PET-OMat-S (machine-learned potential) run on ordered Ga₀.₅Sc₀.₅N (R3m) finished: lowest zone-centre optic mode frequency (negative when imaginary) = 126.0 cm^-1
GGA-PBE run on AlGaMgSe₄ (aluminum gallium magnesium selenide) (R3m) finished: lowest zone-centre optic mode frequency (negative when imaginary) = 33.92 cm^-1
EAM (force field) run on intermetallic Fe₂Pt₃Ni₃ (P4̄m2) finished: lowest zone-centre optic mode frequency (negative when imaginary) = 87.25 cm^-1
PET-MAD-S 1.6 (machine-learned potential) run on intermetallic TiW (Cmmm), [010]–[100] shear strain: +1.2% finished: lowest zone-centre optic mode frequency (negative when imaginary) = 142.6 cm^-1
GGA-PBE run on ordered Hf₀.₇₅Zr₀.₂₅Se₂ (P4̄2m) finished: lowest zone-centre optic mode frequency (negative when imaginary) = -28.72 cm^-1
MACE-MPA-0 (machine-learned potential) run on Zr₄Nb₂N₃ (zirconium niobium nitride) (C2/m) finished: lowest zone-centre optic mode frequency (negative when imaginary) = 121.0 cm^-1
MACE-MPA-0+D3(BJ) (machine-learned potential) run on LaScO3 (P-3m1) finished: lowest zone-centre optic mode frequency (negative when imaginary) = 73.88 cm^-1
DFT-LDA run on Ga₂AlP₃ (gallium aluminum phosphide) (P3m1) finished: lowest zone-centre optic mode frequency (negative when imaginary) = 72.99 cm^-1, mean electronic dielectric constant ε_∞ = 9.820, direction-averaged n(0) = 3.134
PET-OMat-S (machine-learned potential) run on Ga₄PAs₂Sb (Amm2) finished: lowest zone-centre optic mode frequency (negative when imaginary) = 43.44 cm^-1
GFN1-xTB (tight binding) run on Ga₃PAs₂ (Cm) finished: lowest zone-centre optic mode frequency (negative when imaginary) = 54.72 cm^-1
rigid-ion Morse (force field) run on SnGe2SiO8 (Cmmm) finished: lowest zone-centre optic mode frequency (negative when imaginary) = 120.0 cm^-1
GGA-PBE run on Pb₂MgSeTe₂ (P3̄m1) finished: lowest zone-centre optic mode frequency (negative when imaginary) = 44.77 cm^-1
DFT-LDA run on MgSnN₂ (magnesium tin nitride) (R3m), +2% isotropic strain within the (112̄0) plane finished: lowest zone-centre optic mode frequency (negative when imaginary) = 115.0 cm^-1
DFT-LDA run on B₂CS (P3m1) (remark: doubtful: it relaxed to a cell whose proportions differ from the given one's by over 8%) finished: lowest zone-centre optic mode frequency (negative when imaginary) = 265.4 cm^-1
PET-MAD-S 1.6 (machine-learned potential) run on In₃Al₃PAs₅ (Cm) finished: lowest zone-centre optic mode frequency (negative when imaginary) = 48.19 cm^-1
GGA-PBEsol run on C, freestanding sheet, +1% in-plane uniaxial strain perpendicular to the shortest lattice vector finished: lowest zone-centre optic mode frequency (negative when imaginary) = 875.4 cm^-1
PET-OMat-S (machine-learned potential) run on intermetallic Ta₃Ga (Cmmm) finished: lowest zone-centre optic mode frequency (negative when imaginary) = 44.41 cm^-1
rVV10 run on In₂B₂N₃As (Pmm2) finished: lowest zone-centre optic mode frequency (negative when imaginary) = -539.2 cm^-1
PBE+D3(BJ) run on HfPtS₄ (hafnium platinum sulfide) (P2/m), uniaxial strain ∥ [001]: -1.5% finished: lowest zone-centre optic mode frequency (negative when imaginary) = -83.91 cm^-1
PBE+D3(BJ) run on antifluorite Li₂Se finished: lowest zone-centre optic mode frequency (negative when imaginary) = 308.3 cm^-1
PET-OMat-S (machine-learned potential) run on ScV₂N₂Cl (P6̄m2) finished: lowest zone-centre optic mode frequency (negative when imaginary) = 28.25 cm^-1
PET-OMat-S+D3(BJ) (machine-learned potential) run on 3R-InSe, uniaxial strain ∥ [0001]: +3% finished: lowest zone-centre optic mode frequency (negative when imaginary) = 34.64 cm^-1
GGA-PBE run on B₂NP (R3m), -1.5% isotropic strain within the (0001) plane finished: lowest zone-centre optic mode frequency (negative when imaginary) = 297.7 cm^-1
MACE-MPA-0 (machine-learned potential) run on YGa₂AlAs₄ (yttrium gallium aluminum arsenide) (Pm) finished: lowest zone-centre optic mode frequency (negative when imaginary) = 13.84 cm^-1